Simulation summary

hexagonal GaN, magnesium-on-gallium substitution (MgGa), charge 0, spin 1/2, about C1 symmetry, nucleus: Ga with 4 N at 1.90 to 1.96 Å, 1.9 Å from the atom with the most spin, mean of 2 alike / HSE06 hybrid DFT (remark: may not be the lowest state of this charge; the cell is far too small for this state; the isotropic part lacks core polarization) / principal value of A(⁶⁹Ga) closest to zero: -29.3 MHz / gallium-69 hyperfine parameter along the principal axis of second-strongest coupling: -30.6 MHz / ⁶⁹Ga principal hyperfine coupling constant (largest in magnitude): -32.0 MHz
beta-Ga2O3 in C2/m, vacancy of Ga next to interstitial H, charge -1, spin 1/2, on the Ga site with 4 O at a mean 1.84 Å, about Cs symmetry, nucleus: Ga with 6 O at 1.92 to 2.09 Å, 1.98 Å from the atom with the most spin, mean of 2 alike / HSE06 hybrid DFT (remark: the isotropic part lacks core polarization) / principal value of A(⁶⁹Ga) closest to zero: -84.1 MHz / gallium-69 hyperfine parameter along the principal axis of second-strongest coupling: -84.8 MHz / ⁶⁹Ga principal hyperfine coupling constant (largest in magnitude): -86.5 MHz